First-principles data

When CuClI (P-1) (uniaxial strain ε = -0.75% along [100]) is calculated with PBEsol+D3(BJ), the density of states within about 0.2 eV of the Fermi level is 0.593 states/eV per atom.
When NaLi2Rh3O6 (R-3) is calculated with r2SCAN, the mean electron effective mass is 0.83 electron masses.
We ran TM on BeCuGaSe3 (Cc) (remark: doubtful: it includes the strain energy of another functional's geometry) and found that its energy relative to the Cm order with 71% unlike pairs is -1.218 meV/atom.
When CuAgC4N6 (Amm2) (+2% equibiaxial strain in (001), other strain components zero) is calculated with PBEsol, the mean electron effective mass is 0.39 electron masses.
When RbAlP (C2/m) (uniaxial strain ε = +1.6% along [010]) is calculated with HSE06, the longest distance from Rb to its first shell of neighbours is 4.019 Å and the mean transverse strain is -0.291 %.
When Ba2MnGa2O6 (R-3m) (P = 5 GPa) is calculated with r2SCAN, the largest spin moment on one atom is 2.930 μB.
We ran WC on TiNi4Au (F-43m) (P = 7.5 GPa) and found that its density of states within about 0.2 eV of the Fermi level is 0.631 states/eV per atom.
When Pd3Ag2Cu2 (C2/m) is calculated with PET-OMat-S (machine-learned potential), the bulk modulus is 132 GPa.
When Be4Mg2SeTe5 (Cm) (P = 3 GPa) is calculated with LAK (remark: doubtful), the hole mass (harmonic mean over directions) is 0.398 m_e.
We ran PBEsol+D3 on HgGa2Te2Se2 (P1) and found that its calculated smallest direct gap is 0.753 eV.
When Sn3GeSi8 (Cm) is calculated with r2SCAN, the formation energy is 0.24 eV per atom.
We ran WC on Mg2TaO3 (P-3m1) and found that its density of states within about 0.2 eV of the Fermi level is 0.146 states/eV per atom.